Computed values

Task: estimate the r2SCAN result for Ca₃Pt₂Au (space group #123).
Answer: R(450 nm) 56 %, R(550 nm) 68 %, R(633 nm) 75 % and R(650 nm) 75 %